First-principles data

Crystal, Symmetry, System, Functional, Remark, Net moment [μB/atom]
trigonal Cr₅Se₆Ti, P-31m, -, r2SCAN, doubtful, 1.50
cubic CaCr₄MnSe₈, F-43m, -, WC, -, 1.21
tetragonal Au₂MgMnN₂Pd₄, I4/mmm, -, r2SCAN, not the ground state, 0.37
rhombohedral NaO₆Pb₂Ru, R3, -, PBEsol+SOC, -, 0.12
cubic Co₄HfV₃, Im-3m, -, PBEsol+SOC, -, 0.85
trigonal Fe₂In₃, P-3m1, -, MS-PBEl, -, 0.92
cubic ErIr₄Mn, F-43m, lattice fixed to that of ErMnCo₄, r2SCAN, -, 1.30
tetragonal AlLaMgMn₂, I-4m2, -, optB88-vdW, -, 0.45
rhombohedral Co₄ZnZr₃, R-3m, -, BEEF-vdW, -, 0.28
hexagonal O₂V, P6₃/mmc, -, PBEsol, -, 0.20
MnRh2Al3, P4/mmm, +1% biaxial strain in the (110) plane, r2SCAN+SOC, -, 0.45
cubic AgTi, Pm-3m, -, r2SCAN, -, 0.58
trigonal FeIrSe₆Sr, P312, -, HSE06, -, 0.33
MnGa, P213, at 5 GPa, PBEsol, -, 0.90
orthorhombic Ni₅Tl, Cmmm, -, PBEsol, -, 0.22
cubic Ba₂CrO₆Sb, Fm-3m, "(111) biaxial strain, ε = -0.75%", PBEsol, -, 0.30